Simulation summary

reaction NiCp(NO)(g) + 7/2 SiH2I2(g) → NiSi2(s) + CpH(g) + 3/2 SiI2(g) + 1/2 N2(g) + H2O(g) + 4 HI(g)
functional: optB88-vdW//rev-vdW-DF2
remark: this method missed its lab check, putting depositions too far uphill
reaction energy (electronic): 1.10 eV
reaction free energy at 200 °C with each gas at 1 bar: -1.18 eV
reaction free energy at 300 °C with each gas at 1 bar: -1.64 eV
reaction free energy at 400 °C with each gas at 1 bar: -2.10 eV

reaction Ru(C2H5)Cp(CO)2(g) + (CH3)3CNH2(g) → Ru(s) + 5 C2H4(g) + HCN(g) + 2 CO(g)
functional: RPBE//rev-vdW-DF2
remark: this method missed its lab check, putting depositions too far uphill
reaction energy (electronic): 5.33 eV
reaction free energy at 200 °C with each gas at 1 bar: 0.26 eV
reaction free energy at 300 °C with each gas at 1 bar: -0.69 eV
reaction free energy at 400 °C with each gas at 1 bar: -1.62 eV

the reaction TiCl4(g) + 7/6 Al(CH3)3(g) → TiAl(s) + 1/6 AlCl3(g) + 7/2 CH3Cl(g)
functional: r²SCAN+rVV10//rev-vdW-DF2
remark: this method missed its lab check, putting depositions too far uphill
reaction energy (electronic): 4.37 eV
reaction free energy at 200 °C with each gas at 1 bar: 3.84 eV
reaction free energy at 300 °C with each gas at 1 bar: 3.72 eV
reaction free energy at 400 °C with each gas at 1 bar: 3.60 eV

reaction 1/2 [RhCl(CO)2]2(g) + 3/2 H2O2(g) → Rh(s) + 2 CO2(g) + HCl(g) + H2O(g)
functional: r²SCAN+rVV10//rev-vdW-DF2
remark: this method missed its lab check, putting depositions too far uphill
reaction energy (electronic): -5.19 eV
reaction free energy at 200 °C with each gas at 1 bar: -6.39 eV
reaction free energy at 300 °C with each gas at 1 bar: -6.62 eV
reaction free energy at 400 °C with each gas at 1 bar: -6.84 eV

the reaction Ti(N(CH3)2)3Cp(g) + 3/2 [AlI3]2(g) + 11/2 H2(g) → Al3Ti(s) + 3 CH3NCH2(g) + 5/2 C2H4(g) + 9 HI(g)
functional: r²SCAN+rVV10//rev-vdW-DF2
remark: this method missed its lab check, putting depositions too far uphill
reaction energy (electronic): 14.80 eV
reaction free energy at 200 °C with each gas at 1 bar: 9.27 eV
reaction free energy at 300 °C with each gas at 1 bar: 8.22 eV
reaction free energy at 400 °C with each gas at 1 bar: 7.19 eV

reaction IrCp(CO)2(g) → Ir(s) + 19/4 C(s) + CO2(g) + 5/4 CH4(g)
functional: rev-vdW-DF2
remark: this method missed its lab check, putting depositions too far uphill
reaction energy (electronic): -3.67 eV
reaction free energy at 200 °C with each gas at 1 bar: -4.13 eV
reaction free energy at 300 °C with each gas at 1 bar: -4.22 eV
reaction free energy at 400 °C with each gas at 1 bar: -4.30 eV

the reaction AlH3(N(CH3)3)(g) + IrF6(g) → Ir(s) + AlF3(g) + N(CH3)3(g) + 3 HF(g)
functional: RPBE//rev-vdW-DF2
remark: this method missed its lab check, putting depositions too far uphill
reaction energy (electronic): -9.68 eV
reaction free energy at 200 °C with each gas at 1 bar: -11.63 eV
reaction free energy at 300 °C with each gas at 1 bar: -12.06 eV
reaction free energy at 400 °C with each gas at 1 bar: -12.48 eV

reaction MoCp(CO)2(NO)(g) + 3 O2(g) → Mo(s) + 3 CO2(g) + HCN(g) + 3 CO(g) + 2 H2(g)
functional: rev-vdW-DF2
remark: this method missed its lab check, putting depositions too far uphill
reaction energy (electronic): -8.91 eV
reaction free energy at 200 °C with each gas at 1 bar: -12.69 eV
reaction free energy at 300 °C with each gas at 1 bar: -13.37 eV
reaction free energy at 400 °C with each gas at 1 bar: -14.05 eV